Calculations on MgO(100) on top of Ba$_{2}$PdF$_{6}$(100) with r²SCAN+rVV10 with HSE06 band edges yield a valence band step from the substrate to the film of 1.13 eV and a conduction band step from the substrate to the film of 3.80 eV.
Calculations on YOF(0001) on top of BaMg$_{2}$Sb$_{2}$(0001) with r²SCAN+rVV10 with HSE06 band edges yield a valence band step from the substrate to the film of -4.62 eV and a conduction band step from the substrate to the film of 0.872 eV.